## Li4AsH (I4_1/a)
PBEsol results
hole effective mass m_h* harmonically averaged over directions: 0.984 mₑ

## ordered Ga0.5Al0.5P (P3m1), -1.6% uniaxial strain along [0001]
BLYP results
cell volume per atom: 21.9 Å3/atom